DFT results

crystal & case & theory & remark & electron Drude effective mass [m_0] & unscreened plasma energy ħω_p [eV] \\
\hline
H_O-substituted α-Ga$_2$O$_3$ (R-3c) at an H fraction of 1.04% on the O site, 6.5×10²⁰ cm⁻³ & periodic array of neutral dopants, at the undoped r2SCAN lattice, no spin-orbit coupling & LAK on r2SCAN geometries & the same calculation in HSE06 missed its lab check & 0.417 & 1.46 \\
cubic BN (F-43m) doped with O on 1.56% of the N sites (1.3×10²¹ cm⁻³) & periodic array of neutral dopants, at the undoped r2SCAN lattice, no spin-orbit coupling & HSE06 on r2SCAN geometries & this method missed its lab check; the mass is rough, as the band is strongly mixed & 0.412 & 2.11 \\
R3m-structured InGaZnO$_4$ with 4.9×10²⁰ Ta atoms per cubic centimeter in place of 4% of its In atoms & crystal with Ga and Zn in separate layers, periodic array of neutral dopants, at the undoped r2SCAN lattice, no spin-orbit coupling & LAK on r2SCAN geometries & the same calculation in HSE06 missed its lab check & 0.523 & 1.61 \\
diamond (Fd-3m) with 3.12% of the C atoms replaced by Sb (5.5×10²¹ cm⁻³) & periodic array of neutral dopants, at the undoped r2SCAN lattice, no spin-orbit coupling & LAK on r2SCAN geometries & the same calculation in HSE06 missed its lab check & 0.509 & 3.87 \\